{"compound": "Ga dangling bond with three N back-bonds where Zn replaces the Ga, near the Si3N4/GaN interface on the polar faces", "system": "at a depth of 0.6 Å in GaN, measured from interface 1 between its Ga face (0001) and Si3N4", "method": "HSE06", "remark": "one site in one model; a hybrid's energy for a metal is a doubtful reference; not checked against measurements", "passivation reaction energy (negative if exothermic) exchanging atoms with hcp Zn and α-Ga (Fermi level at mid-gap of GaN) [eV]": 0.47}